Computed values

Task: estimate the DFT (r2SCAN) result for RhBe3 (space group P63/mmc).
Answer: magnetic moment per atom 0.00 μ_B/atom

Q: What does DFT (r2SCAN) give for LiTi2S4 (space group #12)?
A: The magnetic moment per atom is 0.00 μ_B/atom.